PBEsol ΔSCF on r²SCAN+rVV10 geometries run on bare W(110), C atom (in C5H5; bonded to H and 2 C, and to W of the surface; C-C 1.47 to 1.49 Å, C-surface W 2.14 Å; one of 2 alike) of the adsorbed product of the step RuCp2 → Ru(C5H5)* + C5H5*, coverage 0.88 per nm² (remark: not checked against measurements; the product may have lower forms) finished: core-level C 1s binding-energy shift (relative to C bonded to H, 2 C and Ru in gaseous RuCp2, after adding the adsorbate-free surface's work function) = -1.51 eV
r²SCAN ΔSCF on r²SCAN+rVV10 geometries run on H-terminated Si(100)-(2×1) (one H per dimer atom), C atom (in C8H11O2Si; bonded to 3 H and O; one of 2 alike) of the adsorbed product of the step Si-H* + SiPh(OMe)3 → Si-SiPh(OMe)2* + MeOH, coverage 0.85 per nm² (remark: not checked against measurements; the product may have lower forms) finished: core-level C 1s binding-energy shift (relative to C bonded to 3 H and O in gaseous SiPh(OMe)3) = -0.99 eV, initial-state part of the C 1s shift (relative to C bonded to 3 H and O in gaseous SiPh(OMe)3) = 0.43 eV, final-state (screening) part of the C 1s shift (relative to C bonded to 3 H and O in gaseous SiPh(OMe)3) = -1.42 eV
r²SCAN ΔSCF on r²SCAN+rVV10 geometries run on Ru(0001) with a quarter monolayer of atomic oxygen adsorbed at hcp hollows in a (2×2) arrangement, C atom (bonded to H, 2 C and Ru; one of 5 alike) of intact adsorbed RuCpEt(CO)2, coverage 0.99 per nm² (remark: not checked against measurements; at best metastable, as a reacted form is lower) finished: core-level C 1s binding-energy shift (relative to C bonded to H, 2 C and Ru in gaseous RuCpEt(CO)2, after adding the adsorbate-free surface's work function) = -0.75 eV, initial-state part of the C 1s shift (relative to C bonded to H, 2 C and Ru in gaseous RuCpEt(CO)2, after adding the adsorbate-free surface's work function) = 1.15 eV, final-state (screening) part of the C 1s shift (relative to C bonded to H, 2 C and Ru in gaseous RuCpEt(CO)2, after adding the adsorbate-free surface's work function) = -1.90 eV
r²SCAN ΔSCF on r²SCAN+rVV10 geometries run on OH-terminated α-cristobalite SiO2(101) bearing 4.9 single Si–OH groups per square nanometer, C atom (in C9H23Al2O2; bonded to 3 H and C; one of 4 alike) of the adsorbed product of the step O-SiMe3* + [AlMe2(OiPr)]2 → O-Al2Me3(OiPr)2* + SiMe4 (earlier: SiMe3(NMe2) binds at O-H and loses NMe2 as HNMe2), coverage 0.61 per nm² (remark: not checked against measurements; the product may have lower forms) finished: core-level C 1s binding-energy shift (relative to C bonded to 3 H and C in gaseous [AlMe2(OiPr)]2) = -0.31 eV, initial-state part of the C 1s shift (relative to C bonded to 3 H and C in gaseous [AlMe2(OiPr)]2) = 0.27 eV, final-state (screening) part of the C 1s shift (relative to C bonded to 3 H and C in gaseous [AlMe2(OiPr)]2) = -0.58 eV